crystal & symmetry & system & method & remark & result \\
\hline
trigonal Al2Tl2TeSe3 & P3m1, No. 156 & - & optPBE-vdW & - & density of electronic states g(E) within roughly 0.2 eV on either side of the Fermi level 0.090 states/eV per atom \\
trigonal Sr2MgSe3 & P-3m1, No. 164 & in the Sr2MgS3 lattice & r2SCAN & - & calculated smallest direct gap 3.241 eV \\
tetragonal CsCd2GaSe4 & I-42m, No. 121 & - & DD-r²SCANH & - & calculated electronic band gap 1.37 eV \\
tetragonal CeFeGe3 & I4mm, No. 107 & +1% strain applied along the [001] axis & CHGNet 0.3.0 (machine-learned potential) & without LO-TO splitting & top zone-centre optical mode 247 cm-1 \\
tetragonal ZrAu5Sb & P4/mmm, No. 123 & - & HSE06 & - & formation energy per atom -0.15 eV per atom \\
orthorhombic MnAlF5 & Immm, No. 71 & - & PBEsol+DMFT & - & maximum long-time d-shell magnetic moment in the paramagnetic phase 4.926 μB; largest instantaneous d-electron local moment 4.933 μB \\
monoclinic InGaTe3 & P2_1/m, No. 11 & - & HISS & - & calculated electronic band gap 0.46 eV \\
orthorhombic AgCuHfSe3 & Cmcm, No. 63 & - & r²SCAN-L & - & calculated smallest direct gap 0.472 eV \\
tetragonal Ga4SiGeS2 & I-4, No. 82 & - & vdW-DF2 & - & cell volume per atom 25.2 Å³/atom \\
trigonal CoNiW2P4 & P-3m1, No. 164 & - & r2SCAN & - & cell volume per atom 13.2 Å³/atom \\
TaVAl & Imma & - & r²SCAN+D3(BJ) & - & cell volume per atom 15.1 Å³/atom \\
tetragonal RbLiMgS2 & I-4m2, No. 119 & - & LDA & - & CBM effective mass 0.29 mₑ \\
hexagonal CoCN2 & P6_3/mmc, No. 194 & - & PET-OMat-S (machine-learned potential) & - & frequency of the highest optical mode at Γ in the computed cell 1919 cm-1 \\
cubic Cu3Ga & Fm-3m, No. 225 & - & r²SCAN-L & - & formation energy per atom -0.07 eV per atom \\
monoclinic NaTlSe2S & Cm, No. 8 & - & LDA & - & formation energy per atom -0.42 eV per atom \\
orthorhombic PtRhCu2 & Cmmm, No. 65 & in the PtAgCu2 lattice & r2SCAN & - & density of electronic states g(E) within roughly 0.2 eV on either side of the Fermi level 1.117 states/eV per atom; ⟨vF⟩ 3.020 10⁵ m/s; spin polarisation in the vicinity of the Fermi level -53.11 %; maximum local spin moment 0.812 μB; orientationally averaged unscreened plasma frequency 5.894 eV; orientation-averaged ρλ product 7.030 10⁻¹⁶ Ω m² \\